Simulation summary

[r2SCAN+rVV10 with HSE06 band edges] P-3m1 BaMg2Bi2(0001) on F-43m AlAs(110): valence band offset of BaMg2Bi2 with respect to AlAs = 1.29 eV, conduction band offset of BaMg2Bi2 with respect to AlAs = -0.12 eV
[r2SCAN+rVV10 with HSE06 band edges] I41/amd TiO2(112) on P-4m2 InGaP2(112) [zincblende (110)]: valence band offset of TiO2 with respect to InGaP2 = -2.40 eV, conduction band offset of TiO2 with respect to InGaP2 = -0.59 eV
[r2SCAN+rVV10] InGaP2(100) [zincblende (110)]/AlGaAs2(100) [zincblende (110)] stack (remark: not checked against measurements): valence band offset of InGaP2 with respect to AlGaAs2 = -0.07 eV, conduction band offset of InGaP2 with respect to AlGaAs2 = -0.06 eV
[r2SCAN+rVV10 with HSE06 band edges] Na2S5(011)/BaO2(001) stack: valence band offset of Na2S5 with respect to BaO2 = 0.31 eV, conduction band offset of Na2S5 with respect to BaO2 = -0.77 eV